Calculated properties

Crystal	Symmetry	Case	Theory	Remark	Calculated energy band gap [eV]
monoclinic Cd$_2$Zn$_3$Se$_2$Te$_3$	Cm	(010) surface, film thickness 8.6 Å	r2SCAN	-	2.03
La$_3$In$_2$	-	(010)-oriented slab, thickness ~7 Å, Pb replacing the outermost In atoms	HSE06	-	0.00
ilmenite-type nickel titanium trioxide	-	-	HSE06	not the ground state	4.07
orthorhombic NbPdAu$_7$	Imm2	-	r2SCAN	-	0.00